First-principles data

r²SCAN+U predicts that Co2V3WP6O24 in P1 has an average Bader volume of Co of 10.9 Å3, an average Bader volume of V of 7.8 Å3, an average Bader volume of W of 9.7 Å3, an average Bader volume of P of 2.8 Å3 and an average Bader volume of O of 15.1 Å3.
r²SCAN+rVV10 predicts that ScKCs2Sb2 in Ibam has an average Bader volume of Cs of 44.7 Å3, an average Bader volume of K of 22.9 Å3, an average Bader volume of Sc of 14.4 Å3 and an average Bader volume of Sb of 61.9 Å3.
hybrid DFT (HSE06) gives Sr8CrRh3O16 in I-42m a calculated E_gap of 0.94 eV.
DFT (r2SCAN) predicts that CaLaRu2Si4 in Pm has an average Bader charge of Ca of 1.38 e, an average Bader charge of La of 1.46 e, an average Bader charge of Ru of -1.23 e and an average Bader charge of Si of -0.10 e.
DFT (r2SCAN) predicts that Y5Au2Sb in I4/mcm has a volume per atom of 26.6 Å³ per atom.
DFT (r2SCAN) predicts that TcYbSi2O7 in C2 has a volume per atom of 11.8 Å³ per atom.
DFT (r2SCAN) predicts that ScY3 in Pmm2 has a μ_Sc of 0.61 Bohr magnetons.
r²SCAN+rVV10 predicts that PdBa2Sb2 in C2/m has a Ba 5d partial density of states at the Fermi level per eV per Ba atom of 0.27, a Pd 4d partial density of states at the Fermi level per eV per Pd atom of 0.45, a Sb 5s partial density of states at the Fermi level per eV per Sb atom of 0.013 and a Sb 5p partial density of states at the Fermi level per eV per Sb atom of 0.67.